Computed values

With r2SCAN meta-GGA, we obtain for orthorhombic Ni4FeGd (131) (Cmmm, no. 65) a work function φ of 4.01 eV. Calculations on monoclinic Mn4RbO8 (20-1) (C2/m, no. 12) with r2SCAN meta-GGA yield a work function φ of 4.10 eV. With r2SCAN meta-GGA, we obtain for the (001) surface of HoCr4Al8 (I4/mmm) a work function φ of 3.76 eV. With r2SCAN meta-GGA, we obtain for the (11-1) surface of Mg2Ag6Ga3 (P-1) a work function φ of 4.07 eV. Calculations on tetragonal Bi2AgY (001) (P4/nmm, no. 129) with r2SCAN+rVV10 yield a work function φ of 4.45 eV. With r2SCAN meta-GGA, we obtain for orthorhombic HgAu2Eu (010) (Cmcm, no. 63) a work function φ of 3.25 eV. Calculations on CuAl2-type dimanganese boride (111) with r2SCAN meta-GGA yield a work function φ of 4.39 eV. Calculations on monoclinic Zr8C3N2 (110) (C2/m, no. 12) with r2SCAN meta-GGA yield a work function φ of 3.17 eV. With r2SCAN meta-GGA, we obtain for tetragonal dinickel silicide (114) (I4/mmm, no. 139) (no spin) a work function φ of 4.94 eV. Experiment gives Ni2Si (Pnma) a work function of 4.9 eV. With r2SCAN+rVV10, we obtain for tetragonal Zr2HfGe2 (221) (P4/mbm, no. 127) a work function φ of 3.97 eV. With r2SCAN meta-GGA, we obtain for the (110) surface of Th5PSe4 (I4/mmm) a work function φ of 2.65 eV. With r2SCAN meta-GGA, we obtain for rhombohedral Co9Hf2Tb (01-15) (R-3m, no. 166) a work function φ of 3.85 eV.